{"compound": "cyclo[C(CH₂CH₃)(SiI₂)CHCHCHCH]* → cyclo[C(CH₂CH₃)(SiI)CHCHCHCH]* + I* on Co/Si-terminated CoSi₂(110)", "method": "optB88-vdW//rev-vdW-DF2", "remark": "the same calculation in rev-vdW-DF2 missed its lab check; the top lies below the separated reactants or products", "activation barrier from the adsorbed reactant [eV]": -0.08}
{"compound": "reaction Ti(CH3)2Cp2* → Ti(cyclo[CCHCHCHCH])(CH3)2(Cp)* + H* on Si/Ti-terminated C54-TiSi2(131) (axes a < b < c)", "method": "r2SCAN+rVV10//rev-vdW-DF2", "remark": "the same calculation in rev-vdW-DF2 missed its lab check", "activation barrier from the adsorbed reactant [eV]": 0.97, "energy of the transition state relative to the gas-phase reactant [eV]": -1.03}
{"compound": "HCHO* → CH₂* + O* on Ru(0001) precovered with 1.3 dmbd nm⁻²", "system": "1.59 nm² cell, dmbd: 2,3-dimethylbutadiene", "method": "optB88-vdW//rev-vdW-DF2", "remark": "the same calculation in rev-vdW-DF2 missed its lab check on clean surfaces' barriers", "activation barrier from the adsorbed reactant [eV]": 0.87, "reverse activation barrier from the separately adsorbed products [eV]": 1.81}
{"compound": "the reaction Rh(acac)(cod)* → Rh(acac)* + cod* on Rh(211)", "system": "acac: acetylacetonate, cod: 1,5-cyclooctadiene", "method": "r2SCAN+rVV10//rev-vdW-DF2", "remark": "the same calculation in rev-vdW-DF2 missed its lab check; the barrier may be too low, as DFT didn't follow the whole path; the barrier may be far too high, as the path may not begin at the reactant's lowest pose; DFT didn't follow the whole path; the slab's lower magnetic state isn't used", "activation barrier from the adsorbed reactant [eV]": 0.65, "energy of the transition state relative to the gas-phase reactant [eV]": -3.60}
{"compound": "the reaction CH3CH2CHC* → CH3CHCHC* + H* on Si-terminated hexagonal MoSi2(10-11)", "method": "RPBE//rev-vdW-DF2", "activation barrier from the adsorbed reactant [eV]": 1.56}
{"compound": "H atom transfer from adsorbed CH₃CHCHC(CH₃)O to the Al-terminated NiAl(100) surface, leaving CH₃CCHC(CH₃)O*", "method": "RPBE//rev-vdW-DF2", "activation barrier from the adsorbed reactant [eV]": 1.13, "energy of the transition state relative to the gas-phase reactant [eV]": -0.97}
{"compound": "the reaction Ir(C2H4)2(acac)* → Ir(CH3C(O)CC(CH3)O)(C2H4)2* + H* on Ir(211) precovered with 5.5 H per nm²", "system": "1.82 nm² cell, acac: acetylacetonate", "method": "rev-vdW-DF2", "remark": "this method missed its lab check on clean surfaces' barriers", "activation barrier from the adsorbed reactant [eV]": 1.06, "energy of the transition state relative to the gas-phase reactant [eV]": -0.94, "energy of the transition state less that on the clean surface, both relative to the gas [eV]": 1.42}
{"compound": "HCOOH* dissociation to CHOH* + O* on N(CH₃)₂/Mo(110) with 2.7 N(CH₃)₂ species/nm²", "system": "periodic surface cell of 1.12 square nanometres", "method": "RPBE//rev-vdW-DF2", "remark": "the barrier may be too high, as the path starts above the reactants' lowest state", "activation barrier from the adsorbed reactant [eV]": 0.19, "reverse activation barrier from the separately adsorbed products [eV]": 1.53, "energy of the transition state less that on the clean surface, both relative to the gas [eV]": 0.04}
{"compound": "loss of SiH₃ from adsorbed Si₃H₈, giving SiH₃SiH₂* and SiH₃*, on Si-terminated TaSi₂(101̄2) already carrying 3.9 N(CH₃)₂ per nm²", "system": "periodic surface cell of 1.53 square nanometres", "method": "rev-vdW-DF2", "remark": "this method missed its lab check on clean surfaces' barriers; an adsorbed state may be short-lived; it may split as it lands; the surface itself rearranges; the layer rearranges into a higher form than its reference, and a lower one may exist; only an estimate, as no saddle converged", "activation barrier from the adsorbed reactant [eV]": 1.07}
{"compound": "cyclo[C(CH₃)CH(SiI₂)CHCHCH](ads) → MeCp(ads) + SiI₂(ads) on ScSi(010), Sc/Si-terminated, axes c < a < b", "method": "r2SCAN+rVV10//rev-vdW-DF2", "remark": "the same calculation in rev-vdW-DF2 missed its lab check; a reactant or product has no intact minimum", "activation barrier from the adsorbed reactant [eV]": 0.37}
{"compound": "Si(CH₃)₃(N(C(CH₃)(NCH₃))(CH₃))(ads) → Si(CH₃)₂(N(C(CH₃)(NCH₃))(CH₃))(ads) + CH₃(ads) on Ni(111)", "method": "r2SCAN+rVV10//rev-vdW-DF2", "remark": "the same calculation in rev-vdW-DF2 missed its lab check", "activation barrier from the adsorbed reactant [eV]": 0.88, "energy of the transition state relative to the gas-phase reactant [eV]": -0.99}
{"compound": "bond-breaking step that turns adsorbed CH₂CCHC into adsorbed CHCCHC plus hydrogen adatom on Al/Ru-terminated RuAl(110)", "method": "r2SCAN+rVV10//rev-vdW-DF2", "remark": "the same calculation in rev-vdW-DF2 missed its lab check; the slab's lower magnetic state isn't used", "activation barrier from the adsorbed reactant [eV]": 0.40}